Calculated properties

Compound	Symmetry	Case	Functional	Result
α-TiNBr	Pmmn, No. 59	sheet, thickness of 2 layers	LDA	VBM depth below vacuum 6.34 eV
hexagonal NiTe(10-10) surface	-	10.3 Å thick film	PBEsol	mean NN distance 2.577 Å; separation of the film's two opposite outermost atomic planes 9.068 Å; minimum interatomic distance 2.524 Å